Simulation summary

Ta/Mg(0001) (single adatom) by r2SCAN+rVV10 => shortest distance to an Mg atom at the transition state of the lowest-barrier hop 2.67 Å, h_TS of the easiest hop (zero at the clean surface's outermost atom) 1.78 Å, magnitude of the adatom's Hirshfeld spin moment at the transition state of the lowest-barrier hop 3.26 μ_B
gaseous P(NH2)(NHtBu)2, name: aminobis(tert-butylamino)phosphine by binary-encounter-Bethe (BEB) theory on Hartree-Fock orbitals with an ωB97M-V threshold (remark: this method missed its lab check) => peak total electron-impact ionisation cross-section 31.2 Å²
amorphous Ga-Zn oxide (Ga:Zn = 2:1), Ga atom (bonded to 4 O; 3.28 Å from the defect) at an O vacancy with one H 2.8 Å away (charge -1; as H on metal; the missing O was bonded to 2 Ga and 1 Zn; the metals nearest to the vacant site are Ga at 1.5 Å, Ga at 1.5 Å, Zn at 2.6 Å, Ga at 3.5 Å and Zn at 3.5 Å) by r²SCAN (remark: such values missed their lab check; a learned potential made the glass; metals trap two of the electrons; the sign means little, as η is near 1) => ⁷¹Ga QCC (C_Q) -20.2 MHz, asymmetry parameter η of the electric field gradient tensor 0.98
amorphous mixed oxide of indium, gallium and zinc in the atomic proportions 4:1:1, In atom (bonded to 5 O; 2.91 Å from the defect) at an O vacancy holding two H (charge 0; as two H on metals; the missing O was bonded to 3 In; nearest metals In at 2.1 Å, In at 2.2 Å, In at 2.2 Å, In at 3.0 Å and In at 3.4 Å) by LAK on r2SCAN geometries (remark: such values missed their lab check, which had only other elements; a learned potential made the glass; the sign means little, as η is near 1) => ¹¹⁵In C_Q 163 MHz
t-phase HfO₂ (P42/nmc) with 18.8% Eu (cation-site basis) and 4.69% compensating O vacancies (O-site basis), cell and ions relaxed to zero stress, single Hf₂₆Eu₆O₆₁ SQS cell by r2SCAN+rVV10 (remark: not checked against measurements; the tetragonal cell is distorted, and is tetragonal only on average; nearer to cubic than to tetragonal; 4f levels left out) => computed band gap (counting any defect levels) 4.55 eV
2H-WSe₂, H in an interstitial position next to Cl incorporated on the Se sublattice, 2H polytype, lattice fixed to experiment, defect charge 0, point group Cs by RPBE => H–W bond length at the defect 1.631 Å, Cl–H bond length at the defect 1.908 Å
gas-phase dissociative electron attachment e⁻ + ScH(tBu)2 → ScH(tBu) + tBu⁻ by PBE0-D3(BJ)//ωB97X-D3(BJ) (remark: not checked against measurements) => thermodynamic energy threshold E_thr at 0 K 2.72 eV
ordered Hf₀.₅Zr₀.₅O₂ (P2₁), Rh incorporated on the Hf sublattice, ordered alloy by r²SCAN => shortest Rh–O separation, defect charge -2 2.07 Å, rhodium displacement from the lattice site in the -2 charge state 0.34 Å, shortest Rh–O separation, defect charge -3 2.00 Å, rhodium displacement from the lattice site in the -3 charge state 0.95 Å, shortest Rh–O separation, defect charge -5 2.05 Å, rhodium displacement from the lattice site in the -5 charge state 1.28 Å
NiAl (Pm-3m), Cr migration by the vacancy mechanism, on Ni's site, paired with a vacancy of Ni by optB86b-vdW on r2SCAN geometries (remark: the same calculation in r2SCAN missed its lab check; an upper bound) => activation energy for diffusion with a frozen-in vacancy concentration 2.48 eV
reaction CH* → C* + H* on Sc/Si-terminated ScSi(010) (axes c < a < b) by RPBE//rev-vdW-DF2 => E_a from the adsorbed reactant 1.29 eV
Si (Fd3̄m), Sn at an Si lattice site, negative Frank partial (vacancy type),, Burgers vector 1/3⟨111⟩, line along ⟨110⟩, fault plane (111), core structure: 5/7 ring, with every atom fourfold, one defect per 15.4 Å of line by r²SCAN => nearest-neighbor distance of Sn at the dislocation core, charge state 0 2.57 Å, Löwdin atomic charge of Sn at the dislocation core (defect charge state 0) 0.16 e, core-centre distance of the minimum-energy site, charge 0 3.7 Å, percentage excess in Voronoi volume, in the pristine core, at its preferred site in charge state 0 9.8 %
alpha-cristobalite SiO₂ (101) surface carrying 4.9 × 10¹⁴ single silanols/cm², band of the O-H stretch of weakly hydrogen-bonded OH bonded to Si (the 3rd highest in wavenumber of 3 such; one mode per cell) at the reacting site after the step O-H* + HfI4 → O-HfI3* + HI, lateral cell size 1.6 nm² by rev-vdW-DF2 (remark: such values missed their lab check in r2SCAN+rVV10; the product may have lower forms) => harmonic frequency 3459 cm-1
clean (111) surface of aluminum, surface Al atom (bonded to 6 Al, and to N of the adsorbate; 0.6 Å above the adsorbate-free surface's top heavy atom; one of 2 alike) beside intact adsorbed ZrCp(NMe2)3, 0.91 nm⁻² coverage by r2SCAN on r2SCAN+rVV10 geometries (remark: partly dissociated, with a bond stretched by over 18%) => Bader atomic charge q(Al) in the electronic ground state 0.79 e, Bader charge of Al with the core hole (hole charge included) -0.35 e
Mo (Im3̄m), ordered substitutional alloy with Ca occupying 1/16 of the Mo sites, neutral Mo₁₅Ca supercell, space group Pm-3m, uniaxial tension along [100], transverse stresses relaxed by RPBE (remark: not checked against measurements; earlier instabilities weren't tested) => ideal tensile strength (first maximum of the true stress) 22.0 GPa, nominal tensile strain at the stress maximum 12.5 %, solute-induced relative change in the host's ideal strength in tension -19.6 %
amorphous mixed oxide of indium, gallium and zinc in the atomic proportions 1:3:6, O atom (bonded to 1 Ga and 2 Zn; to 1 Ga and 3 Zn without the defect; 3.25 Å from the defect) at two interstitial H from a split H2 (charge 0; as one H on metal and a hydroxyl; the metals nearest to either H are Zn at 1.7 Å, Zn at 1.8 Å, Ga at 2.3 Å, Zn at 2.5 Å and In at 2.7 Å) by LAK on r2SCAN geometries (remark: such values missed their lab check; a learned potential made the glass) => nuclear quadrupole coupling constant C_Q of ¹⁷O 4.17 MHz
β-SiC, B incorporated on the C sublattice, spin state with total moment 2 μB for defect charge +1 and 1 μB for defect charge 0 by HSE (remark: such values missed their lab check) => 1D effective phonon energy ħΩ, charge +1, +1/0 CCD 54 meV, structural relaxation energy of the q = 0 state from the atomic positions of the q = +1 state 0.38 eV, HR factor, q = 0, starting at the q = +1 geometry 5.3, 1D effective phonon energy ħΩ, charge 0, +1/0 CCD 65 meV, emission FWHM at 0 K for electron capture in charge state +1 0.40 eV
amorphous In-Ga mixed oxide with a molar In-to-Ga ratio of 1:2, O atom (bonded to 3 In and 1 Ga; 3.40 Å from the defect) at an O vacancy (charge 0; the missing O was bonded to 2 In and 1 Ga; nearest metals In at 1.8 Å, Ga at 1.8 Å, In at 2.5 Å, Ga at 3.6 Å and Ga at 3.6 Å) by LAK on r2SCAN geometries (remark: such values missed their lab check; a learned potential made the glass) => nuclear quadrupole coupling constant C_Q of ¹⁷O 1.59 MHz
4H-SiC (P63mc) with V on 2.78% of the C sites (1.3×10²¹ cm⁻³), periodic array of neutral dopants, site beside 4 Si (hexagonal), at the undoped r2SCAN lattice, site symmetry m, no spin-orbit coupling by TASK on r2SCAN geometries (remark: not checked against measurements; another form is close in energy, and other methods may prefer it) => doping-induced valence-band-edge shift ΔE_v for the lowest split component (majority spin) -0.155 eV, spectral weight of the lowest component of the split valence band maximum in the majority-spin channel 41 %, shift of the second-lowest majority-spin VBM-derived level upon doping -0.112 eV, majority-spin spectral weight carried by the second-lowest level arising from the splitting of the valence band maximum (VBM) 41 %
NbAl₃ (I4/mmm), Cd solute, chemical potentials bounded by the elemental phases or spontaneous vacancy formation, competing compounds not considered by PBEsol on r2SCAN geometries (remark: the same calculation in r2SCAN missed its lab check) => Q (V_Al mechanism, equilibrium, Nb-rich, from the most stable site) 2.75 eV, equilibrium activation energy Q for diffusion via Al vacancies in the Al-rich limit, measured from its lowest-energy site 3.31 eV
Si on C's site near the interface of nitrided SiO2 on the polar faces of 4H-SiC, 0.7 Å into the 4H-SiC from interface 1, the Si face, (0001), of 4H-SiC against nitrided SiO2, at a site bonded to 4 Si by TASK (remark: one site in one model; a metastable level in HSE06; includes a wider rearrangement of the stack; its rebonding leaves an atom further out short of a bond; not converged with the cell's size; the same calculation in HSE06 missed its lab check) => E_t − E_v (+4/+3), 4H-SiC 0.05 eV
gas-phase N₂H₄ oxidative addition at (TMM)Ru(CO)₂ forming (TMM)Ru(NH₂)₂(CO)₂, tmm: trimethylenemethane by PBE0-D3(BJ)//ωB97X-D3(BJ) (remark: the same calculation in ωB97M-V missed its lab check on transition metals' reaction enthalpies; a species has a lower, rearranged form; the path may end in a higher isomer of the product) => enthalpy change of the reaction at 298 K 36.9 kJ/mol
gaseous Cr(PF3)3, name: tris(trifluorophosphine)chromium by G0W0@ωB97X-D3(BJ)//ωB97X-D3(BJ) (remark: not checked against measurements; a ground state's spin is unsure) => negative of the energy of occupied level 19 relative to vacuum, counted from the highest, degenerate levels grouped 19.6 eV, negative of the energy of occupied level 20 relative to vacuum, counted from the highest, degenerate levels grouped 22.4 eV, negative of the energy of occupied level 21 relative to vacuum, counted from the highest, degenerate levels grouped 22.7 eV, negative of the energy of occupied level 22 relative to vacuum, counted from the highest, degenerate levels grouped 38.2 eV, negative of the energy of occupied level 23 relative to vacuum, counted from the highest, degenerate levels grouped 38.5 eV, negative of the energy of occupied level 24 relative to vacuum, counted from the highest, degenerate levels grouped 39.7 eV
bilayer of GaSe-type Ga2SSe (Se-Ga-Ga-S from the bottom) on ZrS2 in AbC CaaC stacking, stacking notation starts at the bottom, capitals mark anions, common in-plane lattice imposed on the layers by r2SCAN+rVV10 (remark: not checked against measurements) => energy relative to AbC AbbA stacking 69.59 meV per unit cell, d_int (distance between the layers' facing atomic planes) 3.725 Å, electrostatic potential offset between vacuum plateaus (top minus bottom) -84.8 mV
(100) face of bare copper, ordered monolayer of the phosphonic acid C11H23O3P (R-PO(OH)2 → RPO3H* + ½ H2, R = undec-10-enyl), Γ = 3.94 molecules nm⁻², 1/cell by BEEF-vdW on rev-vdW-DF2 geometries (remark: not checked against measurements) => per-molecule reaction energy ΔE_r (from the uncoated surface and gaseous reactant, ΔE_r < 0 favorable) -1.90 eV, bare-substrate work function 4.73 eV